Compound  Space group  Method  Result
mawsonite SnFe2Cu6S8  -  r2SCAN meta-GGA  mean Bader basin volume (Cu) 13.4 Å³; mean Bader basin volume (Fe) 11.1 Å³; mean Bader basin volume (Sn) 18.1 Å³; mean Bader basin volume (S) 23.0 Å³
C25H32F6NO2PRu  P1  r²SCAN+rVV10  mean Bader basin volume (N) 13.5 Å³; mean Bader basin volume (H) 6.3 Å³; mean Bader basin volume (Ru) 16.2 Å³; mean Bader basin volume (C) 9.6 Å³; mean Bader basin volume (P) 2.2 Å³; mean Bader basin volume (O) 16.2 Å³
CaAuInGa  C2/m  r2SCAN meta-GGA  mean Bader basin volume (Ca) 14.1 Å³; mean Bader basin volume (Au) 27.4 Å³; mean Bader basin volume (In) 25.6 Å³; mean Bader basin volume (Ga) 19.3 Å³
GdRb3F6  C2  r2SCAN meta-GGA  mean Bader basin volume (Rb) 27.7 Å³; mean Bader basin volume (Gd) 14.8 Å³; mean Bader basin volume (F) 19.0 Å³